BiVSe₄ (space group Cmmm) was studied in GGA-PBEsol, where its electronic DOS in a window of about ±0.2 eV centered on the Fermi energy equals 0.739 states/eV per atom, its spin polarisation in the vicinity of the Fermi level equals 39.42 % and its largest local spin magnetic moment μ_spin equals 0.968 μ_B.
Within PET-OMAD-S (machine-learned potential), BaHfAg₂Sb₄ (space group P4mm) (remark: without LO-TO splitting) is found to have a top zone-centre optical mode of 153 cm⁻¹.